Calculated properties

scalar-relativistic r²SCAN run on isolated neutral Rh–Tl atom pair, lowest electronic state found, unrestricted calculation finished: total spin squared ⟨S²⟩ at an interatomic distance of 0.4 Å = 2.01, total spin squared ⟨S²⟩ at an interatomic distance of 0.45 Å = 2.00, total spin squared ⟨S²⟩ at an interatomic distance of 0.5 Å = 1.00, total spin squared ⟨S²⟩ at an interatomic distance of 0.6 Å = 0.00, total spin squared ⟨S²⟩ at an interatomic distance of 0.7 Å = 0.00, total spin squared ⟨S²⟩ at an interatomic distance of 0.8 Å = 0.00
rev-vdW-DF2//r²SCAN+rVV10 run on Si(111), with one OH on each top Si atom, reaction O-H* + HfCl4 → O-HfCl3* + HCl (first ligand exchange), 1.15 nm² slab cell (remark: not checked against measurements) finished: precursor-state adsorption energy before reaction (negative = bound) = -0.97 eV, energy change on going from the separated reactants to the separated products = -0.92 eV, product-complex energy relative to the separated reactants (products adsorbed, not yet desorbed) = -1.01 eV, energy needed to release the adsorbed product into the gas phase = 0.10 eV
RPBE run on near-interface N dangling bond with two Si back bonds for Si3N4 on polar-oriented GaN, 1.8 Å into the amorphous Si3N4 from interface 2, the N face, (000-1), of GaN against Si3N4, total charge 0, reaction: among the atoms of N• + H2, a step that breaks N-H and N-H and forms N-H (remark: one path at one site in one model; the products have a lower arrangement; not checked against measurements) finished: energy of the final state with respect to the neutral dangling bond plus free H2 = 0.39 eV
PW6B95-D3(BJ)//ωB97X-D3(BJ) run on the gas-phase abstraction Ir(acac)(CO)2 + OH → Ir(CH3C(O)CHC(CH2)O)(CO)2 + H2O, acac: acetylacetonate (remark: the same calculation in ωB97M-V missed its lab check on activation energies) finished: H(TS) − H(separated reactants) at 298 K on the doublet (S = 1/2) surface = -10.0 kJ mol⁻¹
HSE06-D3(BJ)//r²SCAN+rVV10 run on fluorinated (-111) surface of monoclinic ZrO2 with 18.0 F atoms per nm², reaction Zr* + 4 F* + 2 CH4(g) → Zr vacancy + ZrF2(CH3)2(g) + 2 HF(g) at a top Zr atom (originally bonded to already come out onto the surface, 6.4 Å from its site, and has 6 F), on a reconstructed surface, cell area 1.33 nm² (remark: r2SCAN+rVV10 missed its lab check on which materials etch; the surface has many rebuilt forms, and lower ones may exist; the surface is metastable, as it has a lower form) finished: overall ΔE per removed atom = 7.08 eV
LAK on r²SCAN geometries run on amorphous In-Ga-Zn-O (In:Ga:Zn = 1:3:6), Zn atom (bonded to 4 O at 1.93 to 2.09 Å), quenched sample no. 1, free of defects (remark: such values missed their lab check; a learned potential made the glass) finished: ⁶⁷Zn quadrupole coupling C_Q (eQV_zz/h) = 20.5 MHz
r²SCAN molecular dynamics run on restructured a-Si3N4 with NH2 and NH, one impact of a neutral 25 eV Ar atom, incident along the normal, on a line that passes 1.12 Å from N 4.2 Å below the top and 0.41 Å from Si 5.2 Å below the top, slab at 0 K (remark: not checked against measurements; the total energy wasn't well conserved; one trajectory, not a mean; a learned potential made the glass) finished: outgoing kinetic energy of the scattered argon projectile = 3.24 eV, retained energy fraction of reflected Ar = 13.0 %
PBE0-D3(BJ)//ωB97X-D3(BJ) run on gas-phase ion-pair formation e⁻ + SeHEt → SeH⁻ + C2H5⁺ + e⁻ (remark: not checked against measurements) finished: thermodynamic threshold energy at 0 K = 8.66 eV
r²SCAN run on cubic Sc2O3 (Ia-3), N on O's site, in its lowest form at each charge (remark: the supercell may bias an open shell's anisotropy; not checked against measurements) finished: (dE_f/dε_∥)_min over orientations, (001) biaxial strain, tension positive, q = +2, E_F = E_VBM = -135 meV/%, largest (most positive) strain derivative of the formation energy among defect orientations, (001) biaxial tension, charge state +2, Fermi level at the valence band maximum = 50 meV/%, dE_f/dε for uniaxial stress ∥ [110] (ε > 0 in tension, q = +2, E_F = E_VBM, min. over orientations) = -64 meV/%, maximum strain derivative of the defect formation energy over orientations, uniaxial tension along [110], charge state +2, Fermi level at the VBM = 55 meV/%
transition-state theory on ωB97M-V//r²SCAN+rVV10 run on a-SiO2 with a surface OH coverage of 4.1 per nm², reaction O-H* + SiCl4 → O-SiCl3* + HCl, A = 1.45 nm², P = 10 Pa (remark: r2SCAN+rVV10 missed its lab check on sticking probabilities; one patch of a glass that a learned potential made; the adsorbed and transition states count from slightly different forms of the surface; the slab has a lower form) finished: base-10 logarithm of the per-site net rate in s⁻¹ at 150 °C, assuming no competing reactions = -7.5, base-10 logarithm of the per-site net rate in s⁻¹ at 250 °C, assuming no competing reactions = -6.2, base-10 logarithm of the per-site net rate in s⁻¹ at 350 °C, assuming no competing reactions = -5.3, base-10 logarithm of the per-site net rate in s⁻¹ at 450 °C, assuming no competing reactions = -4.6
RPBE on rescaled r²SCAN geometries run on cubic aluminum (Fm-3m), Mo_Al-O_i pair, cell with 108 lattice sites, defect–defect distance 4.31 Å, 1 bridging host atom, O 4-fold coordinated to Al (remark: not checked against measurements; takes r2SCAN's k-mesh correction, which is too large for this functional; may not be converged with the k-mesh) finished: E_b (positive if bound) = 0.089 eV
r²SCAN-D4//ωB97X-D3(BJ) run on the gas-phase dissociative electron attachment e⁻ + In(SiMe3)Cl2 → InCl2⁻ + SiMe3 (remark: not checked against measurements) finished: thermodynamic threshold energy at 0 K = -0.56 eV
r²SCAN+rVV10 run on bare amorphous InGaZnO4 substrate, O atom (in ClMoO2; bonded to Mo, and to Ga of the surface) of reacted MoO2Cl2 (split into ClMoO2 (on Ga and O) and Cl (on Zn)), coverage 0.86 × 10¹⁴ cm⁻² (remark: one small patch, and a learned potential made the glass; other products may be lower) finished: internuclear distance of the oxygen-molybdenum bond = 1.78 angstrom, O–Ga bond length to the surface = 1.89 angstrom, height z (z = 0 at the top heavy atom of the adsorbate-free surface) = -0.3 angstrom
RPBE-D3//r²SCAN+rVV10 run on Co(CO)3(NO) adsorbed on amorphous HfO2 with 6.7 OH per nm², coverage 0.84 per nm², intact (remark: not checked against measurements; one small patch, and a learned potential made the glass) finished: electronic adsorption energy ΔE_ads, exothermic negative = -0.59 eV
HSE06 run on hexagonal LuRu3B2 (P6/mmm), geometry optimized at the r²SCAN level finished: Sharvin conductance per unit area through the (0001) plane = 0.893 ×10¹⁵ S/m², Sharvin conductance per unit area through the (10-10) plane = 0.624 ×10¹⁵ S/m², Sharvin conductance per unit area through the (11-20) plane = 0.635 ×10¹⁵ S/m², Sharvin conductance per unit area through the (10-11) plane = 0.818 ×10¹⁵ S/m²
r²SCAN run on amorphous In-Ga-Zn-O (In:Ga:Zn = 1:1:2), O atom (bonded to 1 In and 3 Zn; 3.59 Å from the defect) at an O vacancy holding one H (charge +1; as H on metal; the missing O was bonded to 1 In, 1 Ga and 2 Zn; nearest metals Zn at 1.9 Å, Ga at 1.9 Å, In at 2.2 Å, Zn at 2.4 Å and In at 3.4 Å) (remark: such values missed their lab check; a learned potential made the glass) finished: ¹⁷O NMR quadrupolar coupling parameter C_Q = 1.72 MHz, η_Q = 0.48
r²SCAN + Boltzmann transport with a constant mean free path run on monoclinic tantalum triselenide (P21/m), relaxed using the r2SCAN functional, b the shortest axis and c the longest (remark: not checked against measurements; without dispersion, so weakly bound layers or chains may lie too far apart) finished: relative resistivity change in a transverse magnetic field (orbital effect, averaged over three axes, B times mean free path of 100 T nm) = 3.6 %, relative resistivity change in a transverse magnetic field (orbital effect, averaged over three axes, B times mean free path of 1000 T nm) = 110 %, longitudinal orbital magnetoresistance Δρ/ρ at Bℓ = 100 T nm, averaged over three axes = 1.3 %, longitudinal orbital magnetoresistance Δρ/ρ at Bℓ = 1000 T nm, averaged over three axes = 22 %
HSE06 run on interstitial-type H defect near the interface of a monoclinic HfO2(001) layer on non-crystalline SiO2, site in a-SiO2 at 1.5 Å from interface no. 1, bound to 1 O in the +1 state and to 1 Hf plus 1 Si in the -1 state (remark: one site in one model) finished: integrated spin density in charge state -1 = 0.00 Bohr magnetons, closest-neighbor bond length of the H atom, to Si, charge state -1 = 1.53 angstrom, partial charge of the hydrogen atom from intrinsic atomic orbitals, charge state -1 = -0.23 e
B2GP-PLYP-D3(BJ)//ωB97X-D3(BJ) run on the gas-phase dissociative electron attachment e⁻ + TaCl5(NCMe) → TaCl5⁻ + MeCN, NCMe: acetonitrile (remark: not checked against measurements) finished: thermodynamic threshold energy at 0 K = -1.53 eV
LAK on r²SCAN geometries run on amorphous In-Ga-Zn-O (In:Ga:Zn = 1:3:2), O atom (bonded to 2 Ga and 2 Zn; 3.01 Å from the defect) at interstitial H (charge -1; as a hydroxyl; nearest metals Zn at 2.4 Å, In at 2.7 Å, In at 2.8 Å, Ga at 2.8 Å and Ga at 3.0 Å) (remark: such values missed their lab check; a learned potential made the glass; it may ionize in a larger cell; metals trap two of the electrons, and in HSE06 such forms are almost never as stable as charge +1) finished: ¹⁷O NMR quadrupolar coupling parameter C_Q = 2.17 MHz
RPBE on rescaled rev-vdW-DF2 geometries run on inward diffusion of H at the Si-terminated C54-TiSi2(111) surface, axes a < b < c, 1.5 H atoms/nm², from its most stable site on the surface to that up to 2.15 Å deep (remark: not checked against measurements; the clean surface is partly reconstructed) finished: overall activation barrier E_a (not ZPE-corrected) = 0.78 eV
optB88-vdW//rev-vdW-DF2 run on the reaction N(CH3)2* + NH3* → HN(CH3)2* + NH2* on W(110) (remark: the same calculation in rev-vdW-DF2 missed its lab check) finished: E_TS − E_IS, with the reactants adsorbed separately as the initial state = 0.72 eV
r²SCAN run on Al7BN8 (Cm), W on Al's site, an ordered alloy, on the 4b site with 4 N neighbours at a mean 1.90 Å (remark: this charge state isn't settled) finished: r_min(W–N), charge state q = 0 = 1.99 angstrom, tungsten displacement from the lattice site in the 0 charge state = 0.21 angstrom, r_min(W–N), charge state q = -2 = 2.12 angstrom, tungsten displacement from the lattice site in the -2 charge state = 0.34 angstrom
ωB97M(2)//PBE0-D3(BJ) run on gas-phase reaction IrCp(chd) + H2 → IrH(chd) + CpH, chd: 1,3-cyclohexadiene (remark: not checked against measurements) finished: reaction enthalpy at 298 K = 274.4 kJ mol⁻¹
PBEsol ΔSCF on r²SCAN+rVV10 geometries run on bare Cu(111), surface Cu atom (bonded to 9 Cu, and to S of the adsorbate; level with the adsorbate-free surface's top heavy atom; one of 3 alike) beside adsorbed atomic S, coverage 1.14 per nm² finished: Fermi-referenced Cu 2p3/2 XPS binding energy calibrated to a single measured peak = 932.75 eV, XPS chemical shift of Cu 2p3/2 from the substrate component = -0.06 eV
r²SCAN run on cubic carbon (Fd-3m), migration of the chlorine interstitial, path: the lowest for long-range travel, charge -1 (remark: a change of spin could lower the barrier; this method missed its lab check) finished: lowest eigenvalue of the saddle-point elastic dipole tensor relative to the orientation-averaged ground state (positive for lattice expansion) = -19.6 eV, middle eigenvalue of ΔP = P_saddle − ⟨P_ground state⟩, with ⟨ ⟩ the average over orientations (positive for lattice expansion) = 14.2 eV, largest principal value of the saddle-point elastic dipole tensor relative to the orientationally averaged ground-state dipole tensor (positive for lattice expansion) = 16.6 eV
r²SCAN+rVV10 run on phosphosilicate glass (PSG) with P:Si = 1:8 (Si32P4O74 model), reaction P=O + NH3 → P(NH2)-OH of one molecule with one P=O bond, at one 1.45 Å double bond between the attacked P (bonded to 4 O) and O (bonded to 1 P), selected for its low transition state (remark: this method missed its lab check on reaction energies; the glass is a bond-switching model) finished: product-state energy with the free molecule plus empty glass as the zero of energy (negative = more stable) = 0.35 eV
transition-state theory on optB88-vdW//r²SCAN+rVV10 (no better than guessing on published processes) run on clean Ru(0001) compared with amorphous SiO2 with an OH density of 4.1 nm⁻², initial uptake of (1-ethyl-1,4-cyclohexadiene)(ethylbenzene)ruthenium after the inhibitor 3-hexyne (100 Pa; a layer with a one-molecule gap in each cell wherever it stays), partial pressure of the precursor: 10 Pa (remark: r2SCAN+rVV10 missed its lab check on sticking probabilities; first steps on ideal surfaces, not a film's selectivity; one patch of a glass that a learned potential made; the reference surface relaxed to a lower form; the slab has a lower form; this approach missed its lab check on selectivity; uptake on Ru(0001) is rough; uptake on SiO2 is rough) finished: log10 of the ratio of the uptake rate on Ru(0001) to that on SiO2 at 150 °C = -51.0
ωB97M-V//ωB97X-D3(BJ) run on electron-impact ion-pair formation from gas-phase CH3CF3 giving CH3CF2⁺ and F⁻, parent molecule: 1,1,1-trifluoroethane (remark: not checked against measurements) finished: thermodynamic threshold energy at 0 K = 9.75 eV
HSE06 on r²SCAN+rVV10 geometries run on CaTiO3 in the perovskite structure with 1 vacant Ca site and 1 vacant O site for every 8 formula units, minimum-energy configuration among those examined, at zero applied stress (remark: not checked against measurements) finished: energy relative to 0.875 perovskite CaTiO3 + 0.125 rutile TiO2 = 256.6 meV per formula unit
DD-r²SCAN run on gallium nitride, complex of a fluorine-on-nitrogen substitution and a fluorine-on-nitrogen substitution, lowest-energy structure taken separately for each charge (remark: the pair may not be bound; not checked against measurements) finished: charge-state +4 relaxation volume, Fermi level pinned to the valence band edge = 15.4 Å^3, ΔV_rel (q = +4, E_F = E_C) = 39.5 Å^3, sensitivity of the defect formation energy to biaxial tensile strain in the (001) plane, charge state +4, electron chemical potential at the VBM = -447 meV/%, dE_f/dε for uniaxial stress ∥ [100] (ε > 0 in tension, q = +4, E_F = E_VBM, min. over orientations) = -162 meV/%, maximum strain derivative of the defect formation energy over orientations, uniaxial tension along [100], charge state +4, Fermi level at the VBM = -145 meV/%
HSE06 on r²SCAN geometries run on amorphous In-Ga-Zn oxide (In:Ga:Zn = 10:1:1), O atom (bonded to 4 In; 3.05 Å from the defect) at interstitial H (charge -1; as a hydroxyl; nearest metals In at 2.4 Å, In at 2.5 Å, In at 2.6 Å, In at 2.9 Å and In at 3.1 Å) (remark: such values missed their lab check; a learned potential made the glass; it may ionize in a larger cell; metals trap two of the electrons, and in HSE06 such forms are almost never as stable as charge +1; the sign means little, as η is near 1) finished: ¹⁷O NMR quadrupolar coupling parameter C_Q = -1.28 MHz